hybrid DFT (HSE06) gives Sb substituting for Mo in WMoSe4 [P-1] (1 in 4) a largest spin moment on one atom of 0.473 μB. DFT (PBEsol) predicts that a neutral Na vacancy defect (Vac_Na) in CaF₂Na₂O [#123] (24-atom simulation cell) has a largest spin moment on one atom of 0.163 μB.